Computed values

Crystal & Space group & System & Functional & Remark & Result \\
\hline
gaseous BHCl2 & - & name: dichloroborane & ωB97M-V//ωB97X-D3(BJ) & - & B(2p) character of the attached electron's orbital at the anion's equilibrium geometry 56 %; Cl(3p) character of the attached electron's orbital at the anion's equilibrium geometry 19 %; B(2s) character of the attached electron's orbital at the anion's equilibrium geometry 12 %; fraction of the relaxed anion's excess-electron orbital outside the occupied free-atom shells 12 %; r$_{rms}$ (added-electron orbital, anion at its optimized geometry) 1.8 Å \\
amorphous HfO2 between TiN(001) electrodes with 5.2 more O per nm² & - & O atom (bonded to 3 Hf at 2.08 to 2.21 Å; 2.0 Å from the defect's centre; 5.0 Å into the amorphous HfO2 from the electrode's outer plane) at an O vacancy (4.2 Å into the amorphous HfO2 from the electrode's outer plane) in a stack & LAK ΔSCF on r²SCAN geometries & atoms' shifts narrowly missed their lab check; one small model of the interface; the stack has a lower, rebuilt form; includes a wider rearrangement of the stack & O 1s core-level shift relative to the same atom in the defect-free structure -0.09 eV \\
amorphous In-Ga oxide (In:Ga = 1:1) & - & O atom (bonded to 1 In and 2 Ga; 3.32 Å from the defect) at interstitial H (charge +1; as a hydroxyl; nearest metals In at 2.7 Å, In at 2.7 Å, Ga at 2.8 Å, In at 2.8 Å and In at 2.9 Å) & LAK on r²SCAN geometries & such values missed their lab check; a learned potential made the glass; includes a lasting rearrangement of the glass & C_Q (e²qQ/h) of ¹⁷O 4.13 MHz \\
gaseous AlMe(OMe) & - & name: methoxo(methyl)aluminium & PBE0-D3(BJ)//ωB97X-D3(BJ) & not checked against measurements & IP_vert 7.35 eV; adiabatic IP 6.48 eV; vertical electron affinity EA_v 0.68 eV; EA_ad 1.00 eV; anion vertical detachment energy 1.23 eV \\
O-site Cl in amorphous In-Zn mixed oxide ([In]:[Zn] = 2:1) & - & mean over sites, Fermi level at the conduction band minimum, against ½Cl2 and ½O2 & r²SCAN & a learned potential made the glass; not checked against measurements; some sites trap no further electrons & formation energy of the defect in the +1 charge state 0.75 eV \\
In–O bond cleavage in In(OH)F(H$_2$O)-OIn(OH)$_2$(H$_2$O) (a cluster model of In$_2$O$_3$) by HF$_2$⁻ in aqueous solution & - & 3 further explicit waters, etchant at 1 mol/L, a path on which the metal first binds the new group & ωB97M-V/SMD//B3LYP-D4 & this method missed its lab check; includes the metal's uptake of water; the metal may hold too few waters; forms with a further bridge, which can be much lower, were left out & electronic energy change on forming the reactant complex from the isolated reactants -159.6 kJ/mol; electronic energy of the first transition state relative to the separated reactants (In-F forms and In-O breaks) -125.8 kJ/mol; reaction intermediate electronic energy (bond not yet cleaved, incoming non-water group coordinated to the metal, zero at infinitely separated reactants) -176.7 kJ/mol; ΔE(TS2, In–O cleavage) relative to separated reactants -132.7 kJ/mol; electronic energy of the post-reactive complex measured from the reactants at infinite separation -135.6 kJ/mol \\
diamond cubic Si & Fd$\bar{3}$m, #227 & cadmium interstitial, net spin 1 μB at charge +1 and 0 μB at charge 0, in a metastable form at charge +1 & HISS & one charge is never the lowest (negative U) & mass-weighted displacement ΔQ between charge states +1 and 0 15.47 amu^½ Å; maximum atomic displacement between charge states +1 and 0 1.40 Å \\
intermediate in the gas-phase ligand-exchange reaction ZrF$_4$ + BH$_3$ → ZrHF$_3$ + BH$_2$F & - & singlet, with both the old and the new bonds & ωB97X-D3(BJ) & - & r(Zr–F) of the scissile bond 2.16 Å; bond order (Mayer) of the Zr–F bond broken on going from reactants to products 0.36; r(B–H) of the scissile bond 1.25 Å; bond order (Mayer) of the B–H bond broken on going from reactants to products 0.78; separation of the zirconium and hydrogen atoms between which the reaction forms a bond 2.23 Å; Mayer bond order (MBO) of the Zr–H bond created during the reaction 0.20 \\
the gas-phase abstraction Cu(iPr-amd) + OH → Cu(CH3CH(CH2)NC(CH3)NCH(CH3)CH3) + H2O & - & iPr-amd: N,N'-diisopropylacetamidinate & transition-state theory with Eckart tunneling on PBE0-D3(BJ)//ωB97X-D3(BJ) & not checked against measurements; in ωB97M-V at 300 °C it's limited by collisions, so only an upper bound; overstated, as the saddle lies below the reactants; the pair may be trapped as a complex & common logarithm of the high-pressure limiting rate coefficient in cm³ molecule⁻¹ s⁻¹ at 100 °C -9.3; common logarithm of the high-pressure limiting rate coefficient in cm³ molecule⁻¹ s⁻¹ at 200 °C -9.2; common logarithm of the high-pressure limiting rate coefficient in cm³ molecule⁻¹ s⁻¹ at 300 °C -9.2; common logarithm of the high-pressure limiting rate coefficient in cm³ molecule⁻¹ s⁻¹ at 400 °C -9.1 \\
bare Cu(111) & - & MoCl5 adsorbed on a full inhibitor layer of ethanol (bound by EtOH → C2H5O* + ½ H2; 4.7 per nm²), 1.48 nm² cell & r²SCAN+rVV10 & the inhibitors move aside, over an unknown barrier & nearest-neighbor distance from the molecule's Cl to surface Cu 2.36 Å; nearest-neighbor distance from the molecule's Mo to surface Cu 2.63 Å; z-position of the precursor Mo relative to the top heavy atom of the undisturbed layer -1.0 Å; net Bader charge on the adsorbed molecule -1.38 e \\
aqueous-phase scission of the tin–oxygen bond in Sn(OH)$_3$-OSn(OH)$_3$ (a molecular model for SnO$_2$) by HF & - & 1 further explicit water, etchant at 1 mol/L, a path on which the metal first binds the new group & LC-ωPBE-D3(BJ)/SMD//B3LYP-D4 & this method missed its lab check; the change with temperature is unreliable; the metal has fewer neighbors than in many solids, so may react far more easily than its film; the metal may hold too few waters; ωB97M-V's barriers on metals are below measured ones; forms with a further bridge, which can be much lower, were left out & decadic logarithm of the Eyring–Polanyi rate per bond in s⁻¹ at 80 °C with etchant at 1 mol dm⁻³ 4.7 \\
rhombohedral AlF$_3$ & - & substitutional yttrium on the aluminum site, in the growth that favours it most, with chemical potentials relative to the elements of -2.47 eV for Y and 0 eV for Al & r²SCAN with HSE06 band edges + a polaron self-interaction correction & not converged with the cell's size; not checked against measurements & charge-state +1 formation energy (E$_F$ at the VB maximum) -0.34 eV \\
LaF$_3$ surface with (0001) orientation & - & reaction La(C2H5)2* + F* + C2H6(g) → La(C2H5)3* + HF(g) at a top La atom (originally bonded to 9 F), 1.33 nm² cell & r²SCAN+rVV10 & not checked against measurements; a state may be metastable & reaction energy ΔE for taking up the ligand 4.48 eV \\
anatase TiO$_2$(001) hydroxylated to 4.7 terminal OH groups/nm² & - & C atom (in C4H13N2OTi; bonded to 3 H and N; one of 4 alike) of the adsorbed product of the step O-Ti(NMe2)3* + H2O → O-Ti(NMe2)2(OH)* + HNMe2 (earlier: Ti(NMe2)4 binds at O-H and loses NMe2 as HNMe2), coverage 0.78 per nm² & r²SCAN ΔSCF on r²SCAN+rVV10 geometries & not checked against measurements; the real surface's full reconstruction is left out; the product may have lower forms & shift in carbon 1s binding energy from that of carbon bonded to 3 H and N in gaseous tetrakis(dimethylamino)titanium -0.07 eV; initial-state part of the C 1s shift (relative to C bonded to 3 H and N in gaseous Ti(NMe2)4) 0.72 eV; final-state (screening) part of the C 1s shift (relative to C bonded to 3 H and N in gaseous Ti(NMe2)4) -0.79 eV \\
Pca2_1 Hf$_{0.5}$Zr$_{0.5}$O$_2$ (110) slab in vacuum (8 cation layers) & - & polar axis c, Hf and Zr in alternate planes, with 1 × (O replaced by NH) on each face per 37 Å² cell & HSE06 on r²SCAN+rVV10 geometries & this method missed its lab check; sensitive to the arrangement of H; the k-mesh can miss a band edge & ionization energy from the bulk VBM averaged over both surfaces 6.71 eV \\
the reaction CH2* + O* → CH* + OH* on Mo(110) & - & - & rev-vdW-DF2 & - & d(C–H) at the transition state for the bond being cleaved 1.57 Å; H-O bond length in the transition state (forming bond) 1.24 Å; rigid-slab imaginary frequency at the first-order saddle point, given as a positive number 1448 1/cm; net charge on the adsorbate at the saddle point (Bader partitioning) -1.69 e; ZPVE correction to the forward barrier height -0.09 eV \\
gas-phase reaction Zr(CH3O)(MeCp)2(CH3) → Zr(CH3O)(MeCp)(CH3) + MeCp & - & - & ωB97M(2)//PBE0-D3(BJ) & not checked against measurements & ΔH_298K of reaction 399.3 kJ/mol \\
bare (0001) face of ruthenium & - & reaction Hf(NMe2)4 → Hf(NMe2)3* + NMe2* (Hf(NMe2)4 = tetrakis(dimethylamido)hafnium) at a full inhibitor layer of butylamine (bound by BuNH2 → C4H10N* + ½ H2; 2.5 per nm²), 1.57 nm² cell, gas at 10 Pa & transition-state theory on optB88-vdW//r²SCAN+rVV10 & not checked against measurements; from a constrained structure, not a true saddle; the inhibitors move aside, over an unknown barrier; with estimated vibrations & log10 of the forward rate constant from the adsorbed state (s⁻¹) at 250 °C -19.6 \\
zinc-blende GaAs & - & defect pair of substitutional tin on the gallium site and a missing gallium atom, charge -2, atom: As with 2 Ga at 2.45 Å and 1 Sn at 2.59 Å, 2.1 Å from the defect & r²SCAN & - & ground-state Bader charge of As -0.45 e; Bader charge difference Δq of As (defective minus pristine crystal) 0.22 e \\
gas-phase reaction Hf(CH3O)(MeCp)2(CH3) + Si(OH)(NH2)3 → Hf(OSi(NH2)3)(CH3O)(MeCp)(CH3) + MeCpH & - & second reactant: a molecular model of a silanol on nitride; surface modeled: silicon nitride; MeCpH: 1-methylcyclopentadiene & ωB97X-D3(BJ) & - & reaction entropy change ΔS at 298 K and a pressure of 1 bar 21.0 J/(mol K); change in zero-point energy on reaction -5.7 kJ/mol \\
hydroxylated monoclinic ZrO2(-111), with 4.5 bridging OH per nm² & - & reaction OH* + aniline → NHPh* + H2O (surface group's replacement), 1.33 nm² cell & rev-vdW-DF2//r²SCAN+rVV10 & not checked against measurements & E$_{ads}$ of the unreacted molecule (negative = bound) -1.25 eV \\
gas-phase reaction Ru(MeCp)(dmpd) + NH3 → Ru(dmpd)(NH2) + MeCpH & - & dmpd: 2,4-dimethylpentadienyl & PBE0-D3(BJ) & not checked against measurements; the saddle lies below the separated products; the barrier from the reactants' complex may be much higher & Δ‡H (one step, 298 K, from separated reactants) 180.2 kJ/mol; ΔS‡ (298 K, 1 bar), one step, relative to separated reactants -163 J/(mol K) \\
tetragonal ZrO$_2$ (P42/nmc) whose cation sites are 6.25% La and 3.12% Si and whose O sites are 1.56% vacant for charge compensation & - & stress-free, one quasi-random Zr29La2SiO63 cell & r²SCAN+rVV10 & - & effective coordination number of lanthanum 7.9; d$_{mean}$(La), bond length 2.424 Å; effective coordination number of zirconium 6.6; d$_{mean}$(Zr), bond length 2.150 Å; effective coordination number of silicon 4.0; d$_{mean}$(Si), bond length 1.667 Å \\
the reaction HfI2* + H* → HfI* + HI* on Si-terminated HfSi(210) (axes b < c < a) & - & - & rev-vdW-DF2 & this method missed its lab check; the saddle is only one stage's, and another may be higher; DFT didn't follow the whole path & reaction barrier referenced to the separately adsorbed reactants 2.72 eV \\